First-principles data

ordered LaP0.2As0.8 (space group Immm), (100) facet, 8.6 Å thick film; PBEsol; electron affinity 3.3 eV